Crystal; Space group; Theory; vt (polycrystal) [km/s]; Debye temperature derived from elastic moduli [K]
ordered Ba0.25Ca0.75Se; Cmmm; DFT-PBEsol; 2.637; 287.4
EuNi2Ga; P63/mmc; DFT-HSE06; 1.870; 234.4